Task: estimate the ωB97M-V/C-PCM//B3LYP-D4 result for the wet-etch step in which aqueous H2PO4⁻ breaks the Ta-O bond of the Ta2O5 cluster model TaO(OH)2-OTaO(OH)2 (plus 3 explicit H2O, etchant conc. 1 M, route beginning with attachment of the incoming group to the metal) (remark: this method missed its lab check; the metal has fewer neighbors than in many solids, so may react far more easily than its film; the metal may hold too few waters; ωB97M-V's barriers on metals are below measured ones; forms with a further bridge, which can be much lower, were left out).
Answer: Gibbs energy barrier at 25 °C (largest rise from the reactants or any minimum reached first, even off the path) 77.0 kJ/mol and log10 of the Eyring rate per bond in s⁻¹ (25 °C, 1 mol/L of etchant) -0.7

Q: What does HSE06 on r²SCAN geometries give for an O atom (bonded to 3 Ga; 2.66 Å from the defect) at an O vacancy holding two H (charge 0; as two H on metals; the missing O was bonded to 2 Ga and 1 Zn; nearest metals Ga at 1.7 Å, Ga at 1.9 Å, Zn at 2.0 Å, Ga at 3.0 Å and Ga at 3.2 Å) in amorphous gallium zinc oxide with an atomic Ga:Zn ratio of 5:1 (remark: such values missed their lab check; a learned potential made the glass)?
A: The quadrupole coupling C_Q of ¹⁷O is 6.18 MHz.

Task: estimate the PBEsol on HSE06 geometries result for the Ga_Zr–Ge_Zr complex in m-ZrO2 (charge 0, spin 1/2, about C1 symmetry, nucleus: O with 1 Ge at 1.88 Å and 1 Zr at 2.37 Å, with the most spin) (remark: a lower, rearranged state exists).
Answer: isotropic ¹⁷O hyperfine coupling a -48.2 MHz, axial ¹⁷O hyperfine coupling b (A∥ = a + 2b) -76.9 MHz, quadrupole coupling eQVzz/h of ¹⁷O 8.62 MHz and net spin on the atom (in its Voronoi cell) 0.507 electrons

Task: estimate the r2SCAN result for Sb substituting for Si at the coincidence NiSi2–TiN interface (Si-terminated NiSi2(111), N-terminated TiN(111)) (site of lowest segregation energy, one solute atom per 0.88 nm², near-coincidence match of 7:12 surface cells, in-plane rotation 10.9°, misfit accommodated by straining TiN -2.8% and -2.8%) (remark: an idealized interface, with no sites tried inside the TiN).
Answer: shortest Sb-N distance from the solute 2.08 Å, shortest Sb-Ni distance from the solute 2.49 Å, shortest Sb-Si distance from the solute 2.82 Å, Bader charge of the Sb solute 0.76 e and Voronoi volume of the Sb solute 16.6 Å³